Computed values

| Formula | Space group | System | Functional | Remark | Result |
|---|---|---|---|---|---|
| Hf$_3$VO$_8$ | C2/m | neutral missing O atom (Va$_{\mathrm{O}}$) (site 3 of 3), 36-site supercell | r²SCAN | - | calculated largest energy gap near the Fermi level 1.423 eV; calculated ε(lowest unoccupied) − ε(highest occupied) 0.089 eV |
| alpha-PbO2 | Pbcn | (010) surface, 5.9 Å film | HSE | - | calculated E$_g$ (direct) 1.536 eV |
| Pd$_{12}$Au$_3$Sb | P4/mmm | - | GGA-PBEsol | - | average DOS within approximately ±0.4 eV of the Fermi level 1.084 states/eV per atom |
| GaS$_2$ | P$\bar{1}$ | two-dimensional crystal, 3-layer | PBEsol+D3 | - | m$_h$* (harmonic average over directions) 2.298 m_e |
| LaPdAuGe$_2$ | - | (100) thin film, ~9 Å thick, indexed on the ordered crystal's axes, outermost Au replaced by Ag | r²SCAN | - | average DOS within approximately ±0.2 eV of the Fermi level 0.546 states/eV per atom |
| VHfTaC$_3$ (1 0 0) surface | I4mm | thickness t = 7.8 Å | r²SCAN+rVV10 | - | average DOS within approximately ±0.2 eV of the Fermi level 0.382 states/eV per atom |
| Ca2Ir3AuGe4 | P-4m2 | neutral Au-on-Ge antisite (site 2 of 3), 30-atom cell, from the pure elements | r²SCAN+SOC | doubtful: it includes the strain energy of another functional's geometry | formation energy 1.32 eV |
| CoPtGe$_4$ | R$\bar{3}$m | - | HSE | - | calculated energy band gap 0.00 eV |
| NaCd$_2$GaO$_4$ | I$\bar{4}$2m | neutral missing O atom (VO), 40-site supercell | HSE | - | calculated largest energy gap near the Fermi level 2.248 eV; calculated ε(lowest unoccupied) − ε(highest occupied) 2.248 eV |
| Pt$_5$Cu$_7$ | P3m1 | - | PET-OMat-S (machine-learned potential) | - | single-crystal elastic constant C44 49.84 GPa; Voigt-Reuss-Hill Poisson ratio ν$_{VRH}$ 0.329 |
| CeRuAsO (1 0 1) surface | P4/nmm | thickness t = 10.8 Å | PBEsol+SOC | - | E$_{vac}$ − E$_F$ 2.92 eV |
| MgBeGe$_2$P$_4$ | C2 | - | LDA | - | V/N 19.2 Å^3/atom |